Computed values

compound & symmetry & theory & result \\
\hline
Sc4CPSe2 & P2/m & r2SCAN & absorption cross section per unit volume of a small sphere in water from 400 to 700 nm 11 μm²/μm³; absorption cross section per unit volume of a small sphere in water from 700 to 1350 nm 6.8 μm²/μm³ \\
KCeMgBr6 & P-31c & r2SCAN+U & unsigned quadrupole coupling constant (QCC) of Mg 0.542 MHz; highest Mg NQR frequency 0.163 MHz; EFG Vzz (Br) -9.84 ×10²¹ V/m²; Br-site field-gradient asymmetry parameter 0.51; unsigned quadrupole coupling constant (QCC) of Br 73.4 MHz; highest Br NQR frequency 38.2 MHz \\